1. clean (0001) surface of ruthenium, reaction [C4H9S]* + TiBr4 → Br* + [C4H9S]TiBr3 at a full inhibitor layer of butanethiol (bound by BuSH → C4H9S* + ½ H2; 5.7 per nm²), 1.57 nm² supercell, gas pressure 10 Pa: transition-state theory on optB88-vdW//r²SCAN+rVV10 (remark: not checked against measurements; from a constrained structure, not a true saddle; the top may be a constrained point on the way into the layer; with estimated vibrations) log10 of the net turnover frequency in s⁻¹ at 250 °C, neglecting competing reactions -23.4, log10 of the net turnover frequency in s⁻¹ at 400 °C, neglecting competing reactions -18.3, log10 of the net turnover frequency in s⁻¹ at 550 °C, neglecting competing reactions -14.9
2. clean (110) surface of tungsten, reaction WCl5 → WCl4* + Cl* at a full inhibitor layer of aniline (bound by aniline → C6H6N* + ½ H2; 2.7 per nm²), less one molecule per cell,, 1.48 nm² supercell, gas pressure 10 Pa: transition-state theory on r²SCAN+rVV10 (remark: not checked against measurements; an upper limit; with estimated vibrations) log10 of the net turnover frequency in s⁻¹ at 250 °C, neglecting competing reactions 4.1, log10 of the net turnover frequency in s⁻¹ at 400 °C, neglecting competing reactions 4.0, log10 of the net turnover frequency in s⁻¹ at 550 °C, neglecting competing reactions 4.0
3. H-terminated Si$_{0.5}$Ge$_{0.5}$(100)-(2×1) (one H per dimer atom), reaction Si-H* + Hf(NEtMe)4 → Si-NEtMe* + HfH(NEtMe)3 (Hf(NEtMe)4 = tetrakis(ethylmethylamido)hafnium), 1.22 nm² supercell, gas pressure 10 Pa: transition-state theory on ωB97M-V//r²SCAN+rVV10 (remark: r2SCAN+rVV10 missed its lab check on sticking probabilities; a lower path may exist; crowded by its periodic images; one random arrangement of the alloy; with estimated vibrations) log10 of the net turnover frequency in s⁻¹ at 150 °C, neglecting competing reactions -3.5, log10 of the net turnover frequency in s⁻¹ at 250 °C, neglecting competing reactions -3.3, log10 of the net turnover frequency in s⁻¹ at 350 °C, neglecting competing reactions -3.2, log10 of the net turnover frequency in s⁻¹ at 450 °C, neglecting competing reactions -3.1
4. a-HfO$_2$ (6.7 OH/nm²), reaction HfCl4 → HfCl3* + Cl* at a full inhibitor layer of hexafluoroacetylacetone (enol) (bound by Hhfac + OH* → C5HO2F6* + H2O; 2.5 per nm²), less one molecule per cell,, 1.19 nm² supercell, gas pressure 10 Pa: transition-state theory on rev-vdW-DF2//r²SCAN+rVV10 (remark: not checked against measurements; one patch of a glass that a learned potential made; the product can fall back, so it assumes a further step that takes 1 s; the reference layer relaxed to a lower form; with estimated vibrations) log10 of the net turnover frequency in s⁻¹ at 150 °C, neglecting competing reactions 2.1, log10 of the net turnover frequency in s⁻¹ at 250 °C, neglecting competing reactions -0.8, log10 of the net turnover frequency in s⁻¹ at 350 °C, neglecting competing reactions -2.8
5. amorphous MoO$_3$ with 4.1 OH/nm² (model of the native oxide on Mo), reaction Ru(EtCp)2 → C14H17Ru* + H* (by C-H scission; Ru(EtCp)2 = bis(ethylcyclopentadienyl)ruthenium) at a full inhibitor layer of aniline (bound by aniline + OH* → C6H6N* + H2O; 2.7 per nm²), 1.46 nm² supercell, gas pressure 10 Pa: transition-state theory on HSE06-D3(BJ)//r²SCAN+rVV10 (remark: not checked against measurements; from a constrained structure, not a true saddle; one patch of a glass that a learned potential made; the product can fall back, so it assumes a further step that takes 1 s; with estimated vibrations) log10 of the net turnover frequency in s⁻¹ at 150 °C, neglecting competing reactions -8.2, log10 of the net turnover frequency in s⁻¹ at 250 °C, neglecting competing reactions -8.8, log10 of the net turnover frequency in s⁻¹ at 350 °C, neglecting competing reactions -9.6
6. clean (111) surface of copper, reaction Ru(EtCp)2 → Ru(EtCp)* + EtCp* (Ru(EtCp)2 = bis(ethylcyclopentadienyl)ruthenium) at a full inhibitor layer of butyltrihydroxysilane (bound by Si(nBu)(OH)3 → SiC4H11O3* + ½ H2; 5.4 per nm²), less one molecule per cell,, 1.48 nm² supercell, gas pressure 10 Pa: transition-state theory on rev-vdW-DF2//r²SCAN+rVV10 (remark: not checked against measurements; a surface atom is drawn up, over an unknown barrier; from a constrained structure, not a true saddle; the final products' energy is unknown; the inhibitors move aside, over an unknown barrier; the reference layer relaxed to a lower form; with estimated vibrations) log10 of the net turnover frequency in s⁻¹ at 150 °C, neglecting competing reactions -42.4, log10 of the net turnover frequency in s⁻¹ at 250 °C, neglecting competing reactions -34.4, log10 of the net turnover frequency in s⁻¹ at 350 °C, neglecting competing reactions -28.9
7. methylated amorphous SiO$_2$ with 2.8 Si-CH$_3$/nm² and 1.4 OH/nm² (model of SiOCH), reaction O-[C3H9Si]* + AlHMe2 → O-AlHMe* + [C3H9Si]Me (AlHMe2 = hydridodimethylaluminium) at a full inhibitor layer of (dimethylamino)trimethylsilane (bound by SiMe3(NMe2) + H* → SiC3H9* + C2H7N; 0.7 per nm²), 1.45 nm² supercell, gas pressure 10 Pa: transition-state theory on optB88-vdW//r²SCAN+rVV10 (remark: not checked against measurements; one patch of a glass that a learned potential made; the slab may have a lower form; with estimated vibrations) log10 of the net turnover frequency in s⁻¹ at 150 °C, neglecting competing reactions -8.8, log10 of the net turnover frequency in s⁻¹ at 250 °C, neglecting competing reactions -7.7, log10 of the net turnover frequency in s⁻¹ at 350 °C, neglecting competing reactions -6.8
8. bare TiN(100) slab, reaction MoCl5 → MoCl4* + Cl* at a full inhibitor layer of butanoic acid (bound by nPrCOOH → C4H7O2* + ½ H2; 5.6 per nm²), 1.78 nm² supercell, gas pressure 10 Pa: transition-state theory on r²SCAN+rVV10 (remark: not checked against measurements; a product has no bond to the surface, and might desorb; an unconfirmed saddle; each molecule is taken to wait as the bound ion; the adsorbed precursor is ionized, so this holds only at about one per cell; the product can fall back, so it assumes a further step that takes 1 s; with estimated vibrations) log10 of the net turnover frequency in s⁻¹ at 250 °C, neglecting competing reactions -20.5, log10 of the net turnover frequency in s⁻¹ at 400 °C, neglecting competing reactions -16.8, log10 of the net turnover frequency in s⁻¹ at 550 °C, neglecting competing reactions -16.3
9. clean (110) surface of molybdenum, reaction C6H17N2Si* → CH2* + C5H15N2Si* at a full inhibitor layer of bis(dimethylamino)dimethylsilane (bound by SiMe2(NMe2)2 → SiC6H17N2* + ½ H2; 2.0 per nm²), 1.54 nm² of surface per supercell: transition-state theory on rev-vdW-DF2//r²SCAN+rVV10 (remark: r2SCAN+rVV10 missed its lab check on layers' densities and losses; faster ways of decomposing weren't searched; the product can fall back, so it assumes a further step that takes 1 s; the products may lie far above their lowest places; with estimated vibrations) log10 of the net turnover frequency in s⁻¹ at 150 °C, neglecting competing reactions 3.8, log10 of the net turnover frequency in s⁻¹ at 250 °C, neglecting competing reactions 2.9, log10 of the net turnover frequency in s⁻¹ at 350 °C, neglecting competing reactions 2.3, log10 of the net turnover frequency in s⁻¹ at 450 °C, neglecting competing reactions 1.9
10. amorphous Si3N4 with 4.3 NH2 and 4.3 NH per nm², carrying the product of N-H* + MoO2(acac)2 → N-MoO2(acac)* + Hacac, reaction MoO2(acac)* + H2 → MoHO2* + Hacac, 2.33 nm² cell, gas at 10 Pa: transition-state theory on optB88-vdW//r²SCAN+rVV10 (remark: not checked against measurements; its edge-sharing tetrahedra may be unusually reactive; one patch of a glass that a learned potential made; the precursor's own reaction is doubtful; the reference surface relaxed to a lower form; the slab has a lower form) log10 of the net turnover frequency in s⁻¹ at 150 °C, neglecting competing reactions -13.5, log10 of the net turnover frequency in s⁻¹ at 250 °C, neglecting competing reactions -10.4, log10 of the net turnover frequency in s⁻¹ at 350 °C, neglecting competing reactions -8.3, log10 of the net turnover frequency in s⁻¹ at 450 °C, neglecting competing reactions -6.7
11. Si(100)-2×1 fully covered by H–Si–Si–OH dimers with the same orientation along the row, reaction O-H* + Ru(tmm)(CO)3 → O-Ru(CO)3(tmm·H)* (Ru(tmm)(CO)3 = tricarbonyl(trimethylenemethane)ruthenium), 1.18 nm² supercell, gas pressure 10 Pa: transition-state theory on rev-vdW-DF2//r²SCAN+rVV10 (remark: this method missed its lab check on sticking probabilities; the product can fall back, so it assumes a further step that takes 1 s) log10 of the net turnover frequency in s⁻¹ at 150 °C, neglecting competing reactions -9.5, log10 of the net turnover frequency in s⁻¹ at 250 °C, neglecting competing reactions -10.3, log10 of the net turnover frequency in s⁻¹ at 350 °C, neglecting competing reactions -10.9, log10 of the net turnover frequency in s⁻¹ at 450 °C, neglecting competing reactions -11.3
12. bare amorphous Al$_2$O$_3$ substrate, reaction RuCp2 → Ru(C5H5)* + C5H5* (RuCp2 = bis(cyclopentadienyl)ruthenium), 1.11 nm² supercell, gas pressure 10 Pa: transition-state theory on optB88-vdW//r²SCAN+rVV10 (remark: r2SCAN+rVV10 missed its lab check on sticking probabilities; a lower path may exist; includes a rearrangement of the surface; one patch of a glass that a learned potential made; the product can fall back, so it assumes a further step that takes 1 s) log10 of the net turnover frequency in s⁻¹ at 150 °C, neglecting competing reactions -18.3, log10 of the net turnover frequency in s⁻¹ at 250 °C, neglecting competing reactions -15.8, log10 of the net turnover frequency in s⁻¹ at 350 °C, neglecting competing reactions -15.2, log10 of the net turnover frequency in s⁻¹ at 450 °C, neglecting competing reactions -14.8
13. hydroxylated wurtzite ZnO(0001), with 5.6 bridging OH per nm², reaction O-H* + Ru(EtCp)2 → O-Ru(EtCp)* + EtCpH (Ru(EtCp)2 = bis(ethylcyclopentadienyl)ruthenium), 1.08 nm² cell, gas at 10 Pa: transition-state theory on r²SCAN+rVV10 (remark: this method missed its lab check on sticking probabilities; a higher saddle may lie on the way; the polar slab has an unscreened field) log10 of the net turnover frequency in s⁻¹ at 150 °C, neglecting competing reactions -12.3, log10 of the net turnover frequency in s⁻¹ at 250 °C, neglecting competing reactions -9.1, log10 of the net turnover frequency in s⁻¹ at 350 °C, neglecting competing reactions -7.2, log10 of the net turnover frequency in s⁻¹ at 450 °C, neglecting competing reactions -6.2
14. 4H-SiC(0001) slab with every top-layer silicon atom terminated by one hydrogen atom, reaction RuO4 → RuO3(H)* + O(H)* (in which its Ru-O bond parts, with what it took from the surface in brackets), 0.98 nm² supercell, gas pressure 10 Pa: transition-state theory on rev-vdW-DF2//r²SCAN+rVV10 (remark: this method missed its lab check on sticking probabilities; a structure isn't fully relaxed; on the hexagonally stacked one of this polytype's two terraces) log10 of the net turnover frequency in s⁻¹ at 150 °C, neglecting competing reactions -7.1, log10 of the net turnover frequency in s⁻¹ at 250 °C, neglecting competing reactions -3.4, log10 of the net turnover frequency in s⁻¹ at 350 °C, neglecting competing reactions -1.1, log10 of the net turnover frequency in s⁻¹ at 450 °C, neglecting competing reactions -0.4
15. wz-CoO(0001) with 5.7 bridging OH nm⁻², as a model of the native oxide on cobalt, reaction Ru(tmm)(CO)3 → C7H5O3Ru* + H* (by C-H scission, and then H2O leaves to the gas; Ru(tmm)(CO)3 = tricarbonyl(trimethylenemethane)ruthenium) at a full inhibitor layer of butanethiol (bound by BuSH + OH* → C4H9S* + H2O; 5.7 per nm²), less one molecule per cell,, 1.40 nm² supercell, gas pressure 10 Pa: transition-state theory on r²SCAN+rVV10 (remark: not checked against measurements; from a constrained structure, not a true saddle; the highest top is that of the by-product's leaving; the true top may be higher; with estimated vibrations) log10 of the net turnover frequency in s⁻¹ at 150 °C, neglecting competing reactions -36.0, log10 of the net turnover frequency in s⁻¹ at 250 °C, neglecting competing reactions -29.3, log10 of the net turnover frequency in s⁻¹ at 350 °C, neglecting competing reactions -24.7